[optB86b-vdW] niobium tantalum carbide (Nb2TaC3) (#164): formation enthalpy = -0.68 eV/atom
[PBE] scandium indium aluminum nitride (Sc2InAlN4) (#160): formation enthalpy = -1.10 eV/atom
[PET-MAD-S 1.6 (machine-learned potential)] MgGeN2 (R-3m): formation enthalpy = -0.52 eV/atom
[MACE-MPA-0 (machine-learned potential)] hafnium zirconium carbide (HfZrC2) (#166): formation enthalpy = -0.95 eV/atom
[LDA] Ca2AsI (#166): formation enthalpy = -1.61 eV/atom
[PET-OMat-S (machine-learned potential)] Ni3Pd (P63/mmc): formation enthalpy = 0.05 eV/atom
[LDA] calcium palladium arsenide (CaPd2As2) (#139): formation enthalpy = -0.78 eV/atom
[SevenNet-l3i5 (machine-learned potential)] CdCS3 (#167): formation enthalpy = 0.01 eV/atom
[PET-OMat-S (machine-learned potential)] Ag3Rh intermetallic (#187): formation enthalpy = 0.13 eV/atom
[PW91] gallium aluminum phosphide (GaAlP2) (#115): formation enthalpy = -0.55 eV/atom
[vdW-DF-cx] CuS2 (Pa-3) (remark: doubtful: it includes the strain energy of another functional's geometry): formation enthalpy = -0.33 eV/atom
[PBEsol] tantalum tungsten nitride (Ta2WN3) (#189): formation enthalpy = -1.02 eV/atom
[LDA+SOC] CaCu5-type Cu5Y (#191) (remark: doubtful: it includes the strain energy of another functional's geometry): formation enthalpy = -0.19 eV/atom
[PBEsol] tantalum molybdenum carbide (TaMoC2) (#164): formation enthalpy = -0.12 eV/atom
[r2SCAN+SOC] TiWRuCu intermetallic (#99): formation enthalpy = -0.10 eV/atom
[PET-OMat-S (machine-learned potential)] RuIrCuAl intermetallic (#99): formation enthalpy = -0.19 eV/atom
[r2SCAN] magnesium zinc oxide (MgZnO2) (#141): formation enthalpy = -2.30 eV/atom
[PBEsol] AlIn3 (Pm-3m): formation enthalpy = 0.11 eV/atom
[PBE] IrPt intermetallic (#187): formation enthalpy = 0.18 eV/atom
[r2SCAN] Ni3Si (Pm-3m): formation enthalpy = -0.44 eV/atom [experimental value: formation enthalpy -35.5 kcal/mol, or -0.385 eV/atom (β', cubic)]
[PBEsol] sodium plumbite (#139): formation enthalpy = -0.98 eV/atom
[SevenNet-0 (machine-learned potential)] YAuSn (P63mc): formation enthalpy = -0.85 eV/atom
[PBEsol] yttrium hexaboride (#221): formation enthalpy = -0.40 eV/atom
[PBEsol] scandium aluminum nitride (ScAlN2) (#160): formation enthalpy = -1.50 eV/atom